Simulation summary

Q: What does r²SCAN give for an O atom (bonded to 2 In and 2 Zn; 3.58 Å from the defect) at an O vacancy holding one H (charge -1; as H on metal; the missing O was bonded to 2 In, 1 Ga and 1 Zn; nearest metals Zn at 2.1 Å, Ga at 2.2 Å, In at 2.6 Å, Ga at 3.2 Å and In at 3.2 Å) in low-density a-InGaZnO4 model with ρ = 4.75 g·cm⁻³ (remark: not checked against measurements; a learned potential made the glass; it may ionize in a larger cell; metals trap two of the electrons, and in HSE06 such forms are almost never as stable as charge +1; includes a lasting rearrangement of the glass; without the cell's charged background, about 0.2 eV higher per unit of positive charge; with the core hole its sign may differ)?
A: The initial-state contribution to the O 1s binding energy shift from the average over O atoms in the defect-free film is -0.12 eV and the defect-induced initial-state shift in the O 1s binding energy of the same atom is 0.07 eV.